## 4H-SiC (P63mc), B on Si's site next to Cl on C's site, 4H polytype, charge 0, on the C site with 4 Si at 1.88 to 1.90 Å and the Si site with 4 C at 1.88 to 1.89 Å, atom: Si with 3 C at 1.85 Å and 3 Si at 2.48 to 2.49 Å, 2.6 Å from the defect
r2SCAN ΔSCF results
remark: such values missed their lab check; the frozen core may make Si's shifts 10 to 20% too large
Si 2p core-level shift relative to the same site in the perfect crystal: -1.20 eV
Si 2p core-level shift with respect to the site-averaged pristine bulk value: -1.22 eV
initial-state component of the silicon 2p XPS chemical shift, referenced to the same crystallographic site in the defect-free host: -0.70 eV
screening contribution to the Si 2p binding-energy shift with respect to the corresponding site in the pristine crystal: -0.50 eV

## β-Si3N4(0001) with 6.0 surface NH2 and 6.0 surface NH species per square nanometre, reaction N-H* + N-SiHCl2* → (N)2SiHCl* + HCl (later ligand exchange; following N-H* + SiHCl3 → N-SiHCl2* + HCl; the grafted Si is bonded to one NH of the surface), in-plane supercell area 1.50 nm²
rev-vdW-DF2//r2SCAN+rVV10 results
remark: r2SCAN+rVV10 missed its lab check on barriers; a higher saddle may lie on the way; the path ends above the lowest product, and the step's own rise may be far lower; the saddle covers only a later part of the step
overall energy barrier including desorption (largest rise from any state to a later one): 1.80 eV

## Pt (Fm-3m), Pd migration by the vacancy mechanism, path: the lowest for long-range travel, on Pt's site, paired with a vacancy of Pt
RPBE results
remark: a rival form or path lies close; the same calculation in PBEsol missed its lab check
pressure derivative of the migration barrier, dE_m/dP: 3.1 Å^3
strain derivative of the migration barrier for biaxial strain in the (111) plane (tensile positive), minimum over orientations: -53 meV/%
rate of change of the diffusion barrier with equibiaxial tensile strain in the (111) plane, highest value over orientations: -13 meV/%
lowest (signed) strain coefficient of the migration energy among orientations, under uniaxial tension along [100]: -83 meV/%
maximum strain derivative of the migration barrier over orientations, uniaxial stress along [100] (tensile strain positive): 36 meV/%

## the gas-phase ligand exchange AlH(CH3)2 + SnCl4 → AlH(CH3)Cl + Sn(CH3)Cl3
transition-state theory with Eckart tunneling on ωB97M-V//ωB97X-D3(BJ) results
remark: not checked against measurements; overstated, as the saddle lies below the reactants
log10 of the ratio of reaction rate to collision rate at 100 °C in the high-pressure limit: -5.6
log10 of the ratio of reaction rate to collision rate at 200 °C in the high-pressure limit: -5.6
log10 of the ratio of reaction rate to collision rate at 300 °C in the high-pressure limit: -5.6
log10 of the ratio of reaction rate to collision rate at 400 °C in the high-pressure limit: -5.5

## oxidative attack of Cl2 on the Ga–P bond of the Ga(OH)2(H2O)–PH2 cluster model of GaP in water, with 3 extra water molecules treated explicitly, 1 mol L⁻¹ etchant, oxidation via a multistep mechanism
LC-ωPBE-D3(BJ)/SMD//B3LYP-D4 results
remark: this method missed its lab check; in ωB97M-V/SMD it lies below a neighboring minimum, so is no barrier from that side; includes the metal's uptake of water; the metal may hold too few waters
ΔG‡(TS2) with respect to the separated reactants for Ga–P bond scission at 25 °C: -225.8 kJ mol⁻¹

## H3PO4-mediated W–O bond scission in the WO3 model cluster WO2(OH)-OWO2OH in water, with 2 extra explicit water molecules and 1 M etchant, route where the new group first attaches to the metal
ωB97M-V/SMD//B3LYP-D4 results
remark: this method missed its lab check; includes the metal's uptake of water; the metal may hold too few waters; forms with a further bridge, which can be much lower, were left out
relative Gibbs energy of the pre-reactive complex (25 °C, separated reactants as zero): -28.1 kJ mol⁻¹
Gibbs energy of activation Δ‡G for TS1 measured from the isolated reactants (formation of the W-O bond, 25 °C): -27.0 kJ mol⁻¹
ΔG(INT) relative to isolated reactants (bond unbroken, new metal-bound group other than H₂O, T = 25 °C): -38.3 kJ mol⁻¹
ΔG‡(TS2) with respect to the separated reactants for W–O bond scission at 25 °C: -2.8 kJ mol⁻¹
Gibbs free energy change from the separated reactants to the product complex at 25 °C: -17.7 kJ mol⁻¹

## MgO (Fm-3m), Ga on Mg's site, net spin 1 μB at charge 0 and 0 μB at charge -1
r2SCAN meta-GGA results
remark: one charge is never the lowest (negative U); such values missed their lab check
spectral width of the emission at T = 0 K (h⁺ capture, initial q = -1): 0.74 eV

## H/Si(110) at a coverage of one H on every top-layer Si atom, etch step (*Si)(*SiH)2Si• + HCl(g) → (*Si)(*SiH)2SiCl + H(g) (the dangling bond taking Cl from HCl), A_cell = 1.25 nm²
r2SCAN+rVV10 results
d(Si–Cl) of the new bond in the product: 2.09 Å

## H_ad–Ni_W complex, free-standing 2H-phase WS2 single layer
r2SCAN+rVV10 results
remark: not checked against measurements
binding energy E_b (isolated defects minus complex) for neutral defects: 2.30 eV

## hydroxylated (-111) surface of monoclinic HfO2, bearing 2.3 terminal and 2.3 bridging OH groups per square nanometre, reaction O-H* + Sb(OEt)3 → O-Sb(OEt)2* + EtOH (first ligand exchange), in-plane supercell area 1.31 nm²
transition-state theory on rev-vdW-DF2//r2SCAN+rVV10 results
remark: r2SCAN+rVV10 missed its lab check on barriers; crowded by its periodic images; other bonds change too; the products lie above the transition state; the saddle may be that of another motion
log₁₀ of the first-order rate constant for reaction from the adsorbed state, in s⁻¹, at 100 °C: 6.2
log₁₀ of the first-order rate constant for reaction from the adsorbed state, in s⁻¹, at 200 °C: 7.8
log₁₀ of the first-order rate constant for reaction from the adsorbed state, in s⁻¹, at 300 °C: 8.8
log₁₀ of the first-order rate constant for reaction from the adsorbed state, in s⁻¹, at 400 °C: 9.6

## Cu(111) surface, no adsorbates or surface termination groups, reaction C5H5* + H* → CpH (ligand's removal by adsorbed hydrogen; following CpH → C5H5* + H*), in-plane supercell area 0.88 nm²
RPBE//r2SCAN+rVV10 results
remark: not checked against measurements
reaction energy with products at infinite separation: -0.48 eV
reaction energy with products still adsorbed: 0.28 eV
energy needed to release the adsorbed product into the gas phase: -0.75 eV

## a (001) superlattice of anatase TiO2 and HfO2, 2 and 1 cation planes in turn, stress-free, space group C2/c
r2SCAN+rVV10 results
remark: not checked against measurements
theoretical VBM–CBM gap: 2.8 eV